Calculated properties

gaseous Ti(OMe)4(SMe2)⁻, doublet, anion of: (dimethyl sulfide)tetramethoxotitanium; ωB97X-D3(BJ); max Hirshfeld ρ_spin(OMe) over individual ligands 0.04; Hirshfeld spin population on the dimethyl sulfide ligand 0.02